According to HSE06 on r2SCAN geometries, an O atom (neighbours Zn at 2.02 Å (which has 3 O), In at 2.14 Å (5 O), In at 2.26 Å (5 O), In at 2.30 Å (6 O); 2.39 Å from the defect) at an O vacancy holding one H (charge +1; as H on metal; the missing O was bonded to 1 In and 2 Zn; nearest metals Zn at 1.5 Å, Zn at 1.6 Å, In at 2.5 Å, Ga at 2.9 Å and Zn at 3.4 Å) in amorphous InGaZnO4 of low density (5.53 g/cm³) (remark: such values missed their lab check; a learned potential made the glass; the sign means little, as η is near 1) has a ¹⁷O quadrupole coupling constant (C_Q) of 1.99 MHz and a ηQ of 0.96.